Calculated properties

TaPt2Pd in Pmmn, (001) surface, 14.5-Å-thick slab; OFR2 (remark: doubtful: it includes the strain energy of another functional's geometry); γ_surf 1.97 J/m2
AgCuO2 in P21/c, (010) surface, 6.5-Å-thick slab; r²SCAN+D4+SOC (remark: doubtful: it includes the strain energy of another functional's geometry); γ_surf 1.58 J/m2
Mn2B in Fddd, (010) surface, 7.1-Å-thick slab; LDA (remark: doubtful: it includes the strain energy of another functional's geometry); γ_surf 4.28 J/m2
RbBrF2 in R-3m, (11-20) surface, 9.1-Å-thick slab; PET-MAD-S 1.6 (machine-learned potential); γ_surf 0.18 J/m2
Nb2NiGe2 in C2/m, (100) surface, 8.6 Å film; PET-OMat-S (machine-learned potential); γ_surf 1.66 J/m2
KPtO6I in P312, (11-20) surface, 5.2-Å-thick slab; HSE06; γ_surf 0.99 J/m2
BaMg2AuZn in I4mm, (100) surface, 9.0 Å film; PBEsol; γ_surf 0.73 J/m2
KAuTe2 in P4/mbm, (100) surface, 16.1-Å-thick slab; r2SCAN; γ_surf 0.16 J/m2
Sc2W2C3 in C2/m, (001) surface, 15.5-Å-thick slab; MACE-MPA-0 (machine-learned potential); γ_surf 2.00 J/m2
LaCrAs2 in R-3m, (11-20) surface, 8.0-Å-thick slab; WC (remark: doubtful: it includes the strain energy of another functional's geometry); γ_surf 1.24 J/m2
InAlAsSb in Pmmn, (100) surface, 17.5-Å-thick slab; PBEsol; γ_surf 0.44 J/m2
BaCuBSe3 in C2/m, (001) surface, 14.1-Å-thick slab; SCAN+rVV10 (remark: doubtful: it includes the strain energy of another functional's geometry); γ_surf 0.25 J/m2
Nb2MoCo in P4/mmm, (110) surface, 6.7-Å-thick slab; SevenNet-l3i5 (machine-learned potential); γ_surf 1.81 J/m2
Hf3AuGa3 in C2/m, (001) surface, 12.5-Å-thick slab; PET-OMat-S (machine-learned potential); γ_surf 1.83 J/m2
Bi3Te2Se2 in C2/m, (110) surface, 8.3-Å-thick slab; r²SCAN+D4 (remark: doubtful: it includes the strain energy of another functional's geometry); γ_surf 0.34 J/m2
half-Heusler TaIrGe, (110) surface, 6.3-Å-thick slab; r²SCAN+D3(BJ); γ_surf 2.91 J/m2
Y2FeNiGe4 in Amm2, (010) surface, 10.2-Å-thick slab; HSE06 (remark: doubtful: it includes the strain energy of another functional's geometry); γ_surf 0.56 J/m2
Nb5Au in Cmmm, (100) surface, 4.6-Å-thick slab; SevenNet-l3i5 (machine-learned potential); γ_surf 1.48 J/m2
Nb4VMn5 in P4/mmm, (101) surface, 8.8-Å-thick slab; HSE06 (remark: doubtful: it includes the strain energy of another functional's geometry); γ_surf 3.56 J/m2
Cu8In in I4/mmm, (100) surface, 11.6 Å film; r2SCAN; γ_surf 1.61 J/m2
AgBSe2 in I-42d, (110) surface, 8.0-Å-thick slab; HSE06; γ_surf 0.13 J/m2
Fe2Pt3Ni in P4/mmm, (110) surface, 5.7-Å-thick slab; HSE06 (remark: doubtful: it includes the strain energy of another functional's geometry); γ_surf 1.93 J/m2
TiPSe in Immm, (001) surface, 12.0-Å-thick slab; HSE06 (remark: doubtful: it includes the strain energy of another functional's geometry); γ_surf 1.58 J/m2
Hg4ZnS5 in I-4m2, (100) surface, 8.1 Å film; r2SCAN (remark: doubtful: it includes the strain energy of another functional's geometry); γ_surf 0.25 J/m2